Simulation summary

At the r²SCAN+rVV10 and r²SCAN level, rhombohedral CdAlAsSe in R3m, #160 shows a max. thickness-shear k² of 0.5 %, a highest transverse thin-film piezoelectric coefficient e31,f of 0.12 C/m² and a largest energy harvesting figure of merit e31,f²/ε of 0.2 GPa.
According to r²SCAN, half-Heusler YNiSb has a max. thickness-shear k² of 1.6 %, a highest transverse thin-film piezoelectric coefficient e31,f of 0.48 C/m² and a largest energy harvesting figure of merit e31,f²/ε of 1.3 GPa.
According to r²SCAN, orthorhombic Ca2NbO3N in Cmc2_1, #36 has a max. thickness-shear k² of 12.8 %, a highest transverse thin-film piezoelectric coefficient e31,f of 1.49 C/m² and a largest energy harvesting figure of merit e31,f²/ε of 11.9 GPa.
At the r²SCAN level, orthorhombic Y3GaO6 in Cmc2_1, #36 shows a max. thickness-shear k² of 1.4 %, a highest transverse thin-film piezoelectric coefficient e31,f of 0.36 C/m² and a largest energy harvesting figure of merit e31,f²/ε of 1.0 GPa.
According to r²SCAN+rVV10 and r²SCAN, orthorhombic Bi3GaS6 in Cmc2_1, #36 has a max. thickness-shear k² of 13.1 %, a highest transverse thin-film piezoelectric coefficient e31,f of 2.05 C/m² and a largest energy harvesting figure of merit e31,f²/ε of 6.3 GPa.
At the r²SCAN+rVV10 and r²SCAN level, cubic Ag3TaS4 in P-43m, #215 shows a max. thickness-shear k² of 0.3 %, a highest transverse thin-film piezoelectric coefficient e31,f of 0.05 C/m² and a largest energy harvesting figure of merit e31,f²/ε of 0.05 GPa.
According to r²SCAN+U and HSE06, rhombohedral SmFe3(BO3)4 in R32, #155 has a max. thickness-shear k² of 12.6 %, a highest transverse thin-film piezoelectric coefficient e31,f of 1.69 C/m² and a largest energy harvesting figure of merit e31,f²/ε of 23.6 GPa.
At the r²SCAN+rVV10 and r²SCAN level, MgZnTe2 in I-42d shows a max. thickness-shear k² of 0.2 %, a highest transverse thin-film piezoelectric coefficient e31,f of 0.06 C/m² and a largest energy harvesting figure of merit e31,f²/ε of 0.1 GPa.